Computed values

Calculations on ruthenium substituting for silicon at the Σ5 (310)[001] symmetric tilt grain boundary in fluorite NiSi₂ (solute swapped for a Si atom 1.2 Å from the plane of the boundary, one per 0.92 nm² of boundary area) with r²SCAN (remark: not checked against measurements) yield an impurity segregation energy with respect to a substitutional lattice site in bulk NiSi₂ (negative if bound) of 0.06 eV.